{"formula": "aluminium nitride", "case": "Ge_Al–V_Al, charge -1, spin 1/2, about Cs symmetry, nucleus: N with 4 Al at 1.89 to 1.91 Å, 2.87 Å from the atom with the most spin", "xc": "r2SCAN on HSE06 geometries", "remark": "in a test radical the isotropic part was over 25% off the all-electron value", "¹⁴N isotropic hyperfine coupling constant [MHz]": 4.83, "¹⁴N dipolar HFCC A_dip (A∥ = A_iso + 2A_dip) [MHz]": 2.21}
{"formula": "cubic boron nitride", "sg": "F-43m", "case": "Mg_B–Mg_B, charge 0, spin 1, about C2v symmetry, nucleus: N with 2 B at 1.46 to 1.47 Å and 2 Mg at 1.86 Å, with the most spin", "xc": "HSE06 hybrid DFT", "remark": "probably depends on the cell's size", "¹⁴N isotropic hyperfine coupling constant [MHz]": 9.06, "¹⁴N dipolar HFCC A_dip (A∥ = A_iso + 2A_dip) [MHz]": 14.2, "Voronoi spin population of the atom [electrons]": 0.541, "spin-up minus spin-down s occupation in the atom's PAW sphere [electrons]": 0.014, "site-projected net spin of p character (PAW sphere) [electrons]": 0.401}
{"formula": "gallium mononitride", "case": "F_N–Zn_Ga, charge 0, spin 1/2, about C1 symmetry, nucleus: N with 4 Ga at 1.93 to 1.95 Å, 1.95 Å from the atom with the most spin", "xc": "DD-PBE0 on HSE06 geometries", "remark": "this charge is never the stable one", "¹⁴N isotropic hyperfine coupling constant [MHz]": 35.1, "¹⁴N dipolar HFCC A_dip (A∥ = A_iso + 2A_dip) [MHz]": 3.33, "quadrupolar coupling constant CQ for nitrogen-14 [MHz]": 0.11, "Voronoi spin population of the atom [electrons]": 0.076}